Formula & Case & Functional & Remark & Thermochemical reaction threshold ΔE(0 K) [eV] \\
\hline
gas-phase ion-pair formation e⁻ + GeH(OMe) → Ge(OMe)⁺ + H⁻ + e⁻ & - & ωB97M-V//ωB97X-D3(BJ) & not checked against measurements & 8.55 \\
gas-phase dissociative ionization e⁻ + NEt → H2CN⁺ (rearranged) + CH3 + 2 e⁻ & parent molecule: ethylnitrene & ωB97M-V//ωB97X-D3(BJ) & not checked against measurements & 8.36 \\
gas-phase reaction e + SiClI$_2$ → SiClI + I⁺ + 2e & - & PBE0-D3(BJ)//ωB97X-D3(BJ) & not checked against measurements & 12.07 \\
gas-phase electron-impact dissociative ionization e + BiH$_3$ → BiH$_2$⁺ + H + 2e & - & B2GP-PLYP-D3(BJ)//ωB97X-D3(BJ) & not checked against measurements & 10.53 \\
gas-phase dissociative electron attachment e⁻ + ZnMeEt → ZnMe⁻ + C2H5 & - & PBE0-D3(BJ)//ωB97X-D3(BJ) & not checked against measurements & 1.99 \\
the gas-phase dissociative electron attachment e⁻ + ZnEt(NEt2) → ZnEt + NEt2⁻ & - & r²SCAN-D4//ωB97X-D3(BJ) & not checked against measurements & 2.22 \\
the gas-phase dissociative electron attachment e⁻ + C6HF5 → C6F5 + H⁻ & parent molecule: pentafluorobenzene & PBE0-D3(BJ)//ωB97X-D3(BJ) & not checked against measurements & 4.34 \\
polar dissociation of an isolated TaO$_2$Cl molecule to TaO$_2$⁺ and Cl⁻ by electron impact & - & CCSD(T)//ωB97X-D3(BJ) & not checked against measurements & 9.57 \\
the gas-phase ion-pair formation e⁻ + IrCp(CO)(PH3) → IrCp(CO)⁻ + PH3⁺ + e⁻ & - & PBE0-D3(BJ)//ωB97X-D3(BJ) & not checked against measurements & 10.71 \\
the gas-phase dissociative ionization e⁻ + TaOF2 → TaF2⁺ + O + 2 e⁻ & - & CCSD(T)//ωB97X-D3(BJ) & not checked against measurements & 16.13 \\
gas-phase dissociative ionization e⁻ + SiH(NMe2)3 → Si(NMe2)3⁺ + H + 2 e⁻ & - & B2GP-PLYP-D3(BJ)//ωB97X-D3(BJ) & not checked against measurements & 8.72 \\
the gas-phase ion-pair formation e⁻ + (CH2SiCl2)2 → C2H4Cl3Si2⁺ (SMILES Cl[Si]1C[Si](Cl)(Cl)C1) (rearranged) + Cl⁻ + e⁻ & parent molecule: 1,1,3,3-tetrachloro-1,3-disilacyclobutane & B2GP-PLYP-D3(BJ)//ωB97X-D3(BJ) & not checked against measurements & 8.37 \\
gas-phase dissociative ionization e⁻ + GaMe2(OPh) → GaMe(OPh) + CH3⁺ + 2 e⁻ & - & B2GP-PLYP-D3(BJ)//ωB97X-D3(BJ) & not checked against measurements & 12.95 \\
the gas-phase dissociative ionization e⁻ + ZrCp(NH2) → Zr(NH2) + Cp⁺ + 2 e⁻ & - & r²SCAN-D4//ωB97X-D3(BJ) & not checked against measurements; a ground state's spin is unsure & 12.76 \\
the gas-phase dissociative electron attachment e⁻ + Mo(O2CH)2 → Mo(O2CH)⁻ + O2CH & - & B2GP-PLYP-D3(BJ)//ωB97X-D3(BJ) & not checked against measurements; a ground state's spin is unsure & 4.71 \\
gas-phase electron-impact dissociative ionization e + InH$_2$(NH$_3$) → InH(NH$_3$)⁺ + H + 2e & - & B2GP-PLYP-D3(BJ)//ωB97X-D3(BJ) & not checked against measurements & 8.42 \\